With r2SCAN meta-GGA, we obtain for Ni21Sn2B6 (Fm-3m, #225) a minimum Ni–B interatomic distance of 2.07 Å, a NN Ni–Ni separation of 2.41 Å and a minimum Ni–Sn interatomic distance of 2.46 Å.

Calculations on TmCuS2 (Pnma, #62) with r2SCAN meta-GGA (remark: 4f levels left out) yield a bandgap pressure coefficient αP of -18.2 meV/GPa, a computed band gap volume deformation potential of 1.48 eV, a computed rate of change of the minimum vertical gap with the natural logarithm of volume of 0.71 eV and an inverse volume compressibility of 81.1 GPa.

Calculations on LaFeGa4 (Cmcm, #63) with r2SCAN meta-GGA yield a minimum Fe–Ga interatomic distance of 2.38 Å, a NN Ga–Ga separation of 2.56 Å and a minimum La–Ga interatomic distance of 3.07 Å.

Calculations on NaNpI4 (C2/m, #12) with r²SCAN+rVV10 yield a sodium electric field gradient (Vzz) of 0.41 ×10²¹ V/m², an EFG asymmetry (Na) of 0.14, a magnitude of e²qQ/h at the Na site of 1.04 MHz and a highest NQR transition frequency for Na of 0.522 MHz.

With r2SCAN meta-GGA, we obtain for Zr2Pt (I4/mcm) a formation energy of -0.82 eV/atom.

Calculations on Zr6FeCo5 (Cmmm, #65) with r2SCAN meta-GGA yield a minimum Zr–Fe interatomic distance of 2.76 Å and a minimum Zr–Co interatomic distance of 2.77 Å.

Calculations on C4H16Br6N2Sn (Pnnm) with r²SCAN+rVV10 yield a Sn 5p PDOS per atom integrated over occupied states of 1.3, a centroid of the occupied Sn 5p PDOS (E_VBM = 0) of -3.03 eV, a C 2p PDOS per atom integrated over occupied states of 3.1, a centroid of the occupied C 2p PDOS (E_VBM = 0) of -4.95 eV, a Br 4p PDOS per atom integrated over occupied states of 5.4 and a centroid of the occupied Br 4p PDOS (E_VBM = 0) of -1.17 eV.

Calculations on LiZn2GaSe4 (I-42m) with r2SCAN meta-GGA yield a shear modulus G of 24.9 GPa, a Young's modulus E of 64.6 GPa, a Poisson ratio (ν) of 0.29, a volumetric mass density of 4.74 g/cm^3, an inverse volume compressibility of 52.3 GPa and a universal anisotropy index (5G_V/GR + KV/KR − 6) of 0.80.